Simulation summary

formula & space group & method & result \\
\hline
Li2CuCl4 & C2/m & DFT-r2SCAN & E above hull 12 meV per atom; cohesive energy of the solid 3.24 eV atom⁻¹; ρ 2.72 g/cm3 \\
BiCu2Br6 & C2/m & r²SCAN+rVV10 & local magnetic moment on Cu 0.31 μ_B \\